Calculated properties

Formula & Space group & Case & Method & Work function [eV] \\
\hline
tetragonal Ni4HfP2(211) surface & P4_2/mnm, no. 136 & spin polarisation off & DFT-r2SCAN & 4.58 \\
tetragonal Sn2AgSc(211) surface & P4/mmm, no. 123 & - & DFT-r2SCAN & 4.01 \\
orthorhombic In2IrPr(112) surface & Cmcm, no. 63 & - & DFT-r2SCAN & 3.87 \\
tetragonal Cu4CaP3(112) surface & P4/mmm, no. 123 & - & DFT-r2SCAN & 4.24 \\
tetragonal CuLa4(110) surface & I4/m, no. 87 & - & DFT-PBEsol & 3.08 \\
B20 rhodium monosilicide(100) surface & P2_13, no. 198 & - & DFT-r2SCAN & 4.55 \\
trigonal TiSc2N3(10-12) surface & P-3m1, no. 164 & - & DFT-r2SCAN & 2.47 \\
tetragonal GaIr2SrSi(101) surface & P4/nmm, no. 129 & - & DFT-r2SCAN & 3.00 \\